First-principles data

r2SCAN meta-GGA gives wurtzite MgSe in P63mc an energy of the rocksalt phase relative to this phase of 11 meV atom⁻¹.
r²SCAN+rVV10 predicts that MgTe in P4/nmm has an energy of the rocksalt phase relative to this phase of -60 meV atom⁻¹.
r²SCAN+rVV10 gives zinc-blende LiI in F-43m an energy of the rocksalt phase relative to this phase of -2 meV atom⁻¹.
r²SCAN+rVV10 gives wurtzite lithium bromide an energy of the rocksalt phase relative to this phase of -13 meV atom⁻¹.
r²SCAN+rVV10 predicts that MgPo (magnesium polonide) in F-43m, no. 216 has an energy of the rocksalt phase relative to this phase of 34 meV atom⁻¹.
r2SCAN meta-GGA predicts that MnTe (manganese telluride) in F-43m, no. 216 has an energy of the rocksalt phase relative to this phase of 71 meV atom⁻¹.
r²SCAN+rVV10 predicts that AgI in F-43m has an energy of the rocksalt phase relative to this phase of -10 meV atom⁻¹.